Simulation summary

We ran HSE06 hybrid DFT on the (100) surface of NbPd8 [I4/mmm, tetragonal] (12.4 Å thick) and found that its electronic density of states near the Fermi level (within about 0.2 eV) is 0.454 states/eV per atom.

We ran vdW-DF-cx on the (110) surface of NbPt2 [I4/mmm] (11.9 Å film) and found that its electronic density of states near the Fermi level (within about 0.2 eV) is 0.568 states/eV per atom.

We ran HSE06 hybrid DFT on the (311) surface of Cu3Au-type VIr3 (3.4 Å thick) and found that its electronic density of states near the Fermi level (within about 0.2 eV) is 0.738 states/eV per atom.

When the (11-20) surface of TiTa6Nb2 [P-3m1, trigonal] (9.2 Å thick) is calculated with r2SCAN meta-GGA (remark: doubtful), the electronic density of states near the Fermi level (within about 0.2 eV) is 1.358 states/eV per atom.

When the (001) surface of marcasite-type RuN2 (6.7 Å thick) is calculated with r²SCAN+SOC, the electronic density of states near the Fermi level (within about 0.2 eV) is 0.392 states/eV per atom.

When the (110) surface of Nb3Ru4Al [P4/mmm, tetragonal] (4.3 Å thick) is calculated with HISS, the electronic density of states near the Fermi level (within about 0.2 eV) is 0.653 states/eV per atom.

When a (10-10)-oriented slab of MgLaPd2Ge2 (thickness: approx. 8 Å, indexing: ordered cell, substitution: Ag for outermost Pd) is calculated with r2SCAN meta-GGA (remark: doubtful), the electronic density of states near the Fermi level (within about 0.2 eV) is 0.586 states/eV per atom.

We ran DFT (PBEsol) on the (10-11) surface of Pt3Cu2 [R-3m, rhombohedral] (9.4 Å thick) and found that its electronic density of states near the Fermi level (within about 0.2 eV) is 1.041 states/eV per atom.

When the (001) surface of Sc2NiAl4Ge2 [I4/mmm, tetragonal] (9.3 Å thick) is calculated with vdW-DF3-opt1, the electronic density of states near the Fermi level (within about 0.2 eV) is 0.597 states/eV per atom.

We ran PBEsol+SOC on SrCoNi2 [R-3m, rhombohedral] and found that its electronic density of states near the Fermi level (within about 0.2 eV) is 1.043 states/eV per atom, its maximum atom-resolved spin moment is 1.557 Bohr magnetons and its maximum on-site orbital magnetic moment (absolute value) is 0.034 Bohr magnetons.

When the (10-10) surface of CoAuCu4Sn6 [P-3m1, trigonal] (10.6 Å thick) is calculated with HSE06 hybrid DFT (remark: doubtful), the electronic density of states near the Fermi level (within about 0.2 eV) is 0.405 states/eV per atom.

We ran DFT (PBEsol) on the (0001) surface of Ta2Nb5 [R-3m, rhombohedral] (13.3 Å thick) and found that its electronic density of states near the Fermi level (within about 0.2 eV) is 1.212 states/eV per atom.

When the (10-10) surface of Zr6RuIn [R-3, rhombohedral] (4.7 Å thick) is calculated with optB88-vdW, the electronic density of states near the Fermi level (within about 0.2 eV) is 1.266 states/eV per atom.

We ran BEEF-vdW on the (100) surface of Ag7In3 [C2/m, monoclinic] (7.3 Å thick) and found that its electronic density of states near the Fermi level (within about 0.2 eV) is 0.468 states/eV per atom.

When the (110) surface of Ta2CN [Cmc21, orthorhombic] (8.2 Å thick) is calculated with HSE03, the electronic density of states near the Fermi level (within about 0.2 eV) is 0.257 states/eV per atom.

We ran r2SCAN meta-GGA on the (110) surface of Hf5VRu4 [P4/mmm, tetragonal] (9.1 Å thick) (remark: doubtful) and found that its electronic density of states near the Fermi level (within about 0.2 eV) is 0.583 states/eV per atom, its DOS spin polarization near E_F is 3.14 % and its maximum atom-resolved spin moment is 2.724 Bohr magnetons.

When IrGe [Pnma, orthorhombic] is calculated with HSE03, the electronic density of states near the Fermi level (within about 0.2 eV) is 0.455 states/eV per atom.

When the (101) surface of Sm2Ti2O5S2 [I4/mmm, tetragonal] (7.5 Å thick) is calculated with DFT (PBEsol), the electronic density of states near the Fermi level (within about 0.2 eV) is 1.339 states/eV per atom, the DOS spin polarization near E_F is 99.86 % and the maximum atom-resolved spin moment is 5.108 Bohr magnetons.

When the (110) surface of SrZnGa2 [Cmcm] (8.5 Å film) is calculated with r²SCAN+D3(BJ), the electronic density of states near the Fermi level (within about 0.2 eV) is 0.324 states/eV per atom.

We ran rev-vdW-DF2 on HfSeTe [P-3m1] and found that its electronic density of states near the Fermi level (within about 0.2 eV) is 0.213 states/eV per atom.

When Mg4In5Ga [P4/mmm, tetragonal] is calculated with DFT (PBEsol), the electronic density of states near the Fermi level (within about 0.2 eV) is 0.384 states/eV per atom.

We ran MS-PBEl on Mg2PdBi [P4/mmm, tetragonal] and found that its electronic density of states near the Fermi level (within about 0.2 eV) is 0.385 states/eV per atom.

When the (010) surface of LaPd8In2 [P-1, triclinic] (18.5 Å thick) is calculated with AM05, the electronic density of states near the Fermi level (within about 0.2 eV) is 0.418 states/eV per atom.

We ran r2SCAN meta-GGA on the (110) surface of NbW2Mo4 [Fmmm, orthorhombic] (6.4 Å thick) and found that its electronic density of states near the Fermi level (within about 0.2 eV) is 0.860 states/eV per atom.